Calculated properties

## Ba5Se4Te (Immm), (100) face, 7.0 Å film
DFT-r2SCAN results
ionization potential: 3.69 eV

## Ge6SiC (Cm), (010) face, 3.8 Å film
HISS results
ionization potential: 5.41 eV

## PbSnS2 (Pmmn), (010) face, 8.8 Å film
DFT-PBEsol results
ionization potential: 4.07 eV

## Sr4SSe3 (P2/c), (110) face, 11.0 Å film
vdW-DF3-opt1 results
ionization potential: 4.87 eV